DFT results

At the PBEsol ΔSCF on r²SCAN+rVV10 geometries level, a Zr atom (in Cl3Zr; bonded to 3 Cl, and to 3 N of the surface) of the adsorbed product of the step N-H* + ZrCl4 → N-ZrCl3* + HCl on NH-terminated TiN(111) (1 ML of NH on the sites of the next N layer) (θ = 1.08 nm⁻²) (remark: its lab check passed, but had no case like this; an idealized termination; its calibration, in a metal, may not carry over; the product may have lower forms; less sure for a transition metal in a compound) shows an EB(Zr 3d5/2) (EF = 0, calibrated to one experimental line) of 180.79 eV. At the optB88-vdW//rev-vdW-DF2 level, SiH₃Cl* → SiH₂Cl* + H* on Cl-precovered, Si-terminated Mo₃Si(110) (8.9 Cl/nm²) (1.35 nm² surface supercell) (remark: the same calculation in rev-vdW-DF2 missed its lab check on clean surfaces' barriers; the saddle has no imaginary mode on a rigid slab; the layer rearranges into a higher form than its reference, and a lower one may exist; DFT didn't follow the whole path; it binds differently on the clean surface) shows an ETS(covered) − ETS(clean), both relative to the gas phase of 2.19 eV. According to r²SCAN+rVV10, a free-standing (100) film of 7 cation layers cut from rock salt (Fm-3m) MgO (3×3 cell, bare, doped with 1 Zn for Mg per 79 Å² cell, dopants in the second cation layer) (remark: not checked against measurements) has an average effective coordination number (ECN) of zinc atoms of 6.0, an average Zn bond length of 2.128 Å, an average q_Bader(Zn) of 1.27 e and a change in bond vectors far from the dopant atoms (mean) of 0.00 Å. At the r²SCAN+rVV10 on rev-vdW-DF2 geometries level, an ordered monolayer of the carboxylic acid C7HF5O2 (R-COOH → RCOO* + H*, R = pentafluorophenyl, H* on a surface anion) on (-111) face of bare monoclinic ZrO₂ (2.25 molecules/nm², 1 per cell) (remark: not checked against measurements) shows a ΔE_rxn per molecule (vs uncoated surface + gas, negative if favourable) of -3.00 eV.